Computed values

* amorphous ternary oxide containing gallium and zinc in a mole ratio of 5 to 1, O atom (bonded to 2 Ga and 1 Zn; 2.63 Å from the defect) at an O vacancy (charge 0; the missing O was bonded to 2 Ga and 1 Zn; nearest metals Ga at 1.4 Å, Ga at 1.6 Å, Zn at 2.3 Å, Ga at 2.8 Å and Ga at 3.2 Å): r²SCAN (remark: not checked against measurements; a learned potential made the glass; with the core hole its sign may differ) initial-state O 1s core-level binding energy shift relative to the O average in the defect-free film -0.04 eV, defect-induced initial-state shift in the O 1s binding energy of the same atom 0.01 eV
* amorphous 3:1:1 indium-gallium-zinc oxide, O atom (bonded to 3 In and 1 Zn; 2.70 Å from the defect) at interstitial H (charge +1; as a hydroxyl; nearest metals In at 2.6 Å, Ga at 2.7 Å, In at 2.7 Å, In at 2.8 Å and In at 2.8 Å): r²SCAN (remark: not checked against measurements; a learned potential made the glass; without the cell's charged background, about 0.2 eV higher per unit of positive charge; with the core hole its sign may differ) initial-state O 1s core-level binding energy shift relative to the O average in the defect-free film 0.29 eV, defect-induced initial-state shift in the O 1s binding energy of the same atom 0.13 eV
* amorphous In-Ga oxide (In:Ga = 1:2), O atom (bonded to 2 In and 1 Ga; 2.41 Å from the defect) at an O vacancy (charge +2; the missing O was bonded to 2 In and 2 Ga; nearest metals In at 2.0 Å, Ga at 2.3 Å, Ga at 2.4 Å, In at 2.5 Å and In at 3.5 Å): r²SCAN (remark: not checked against measurements; a learned potential made the glass; without the cell's charged background, about 0.2 eV higher per unit of positive charge; with the core hole its sign may differ) initial-state O 1s core-level binding energy shift relative to the O average in the defect-free film -0.13 eV, defect-induced initial-state shift in the O 1s binding energy of the same atom 0.29 eV
* amorphous 10:1:1 indium-gallium-zinc oxide, O atom (bonded to 4 In; 3.06 Å from the defect) at an O vacancy (charge 0; the missing O was bonded to 3 In; nearest metals In at 2.1 Å, In at 2.2 Å, In at 2.8 Å, In at 3.6 Å and In at 3.6 Å): r²SCAN (remark: not checked against measurements; a learned potential made the glass; it may ionize in a larger cell; includes a lasting rearrangement of the glass; with the core hole its sign may differ) initial-state O 1s core-level binding energy shift relative to the O average in the defect-free film -0.23 eV, defect-induced initial-state shift in the O 1s binding energy of the same atom -0.09 eV